Q: What does optB88-vdW on rev-vdW-DF2 geometries give for an ordered monolayer of the sulfonic acid C8H18O3S (R-SO3H → RSO3* + ½ H2, R = octyl) on pristine (0001) facet of Co (molecules packed at 3.81 per nm², 1 to a cell) (remark: not checked against measurements; uncertain by about 0.2 μB)?
A: The coating-induced spin moment change of the ferromagnetic slab is 0.0 μB per molecule.